Computed values

Crystal  Symmetry  Functional  Result
Hf3WO8  P1, no. 1  SevenNet-0 (machine-learned potential)  mean atomic volume 11.7 Å³ per atom
W3MoSe3S3Te2  Pm, no. 6  DFT (PBE)  directionally averaged hole effective mass (harmonic mean) 0.934 m_e